Computed values

A (10-10) thin film of MgYTl (≈13 Å thick, Tl → In substitution at the outermost Tl sites) was studied in GGA-PBEsol, where its mean distance to the closest neighbouring atom equals 2.980 Å, its thickness d from the bottommost to the topmost atom equals 11.62 Å and its shortest interatomic distance between a substituted site and the remainder of the film equals 2.925 Å.

Within GGA-PBEsol, tetragonal Y$_2$RuNi(110) surface (P4/mmm) (9.5 Å thick film) is found to have a mean distance to the closest neighbouring atom of 2.753 Å, a slab thickness between the outermost nuclei of 7.248 Å and a shortest nearest-neighbor distance of 2.701 Å.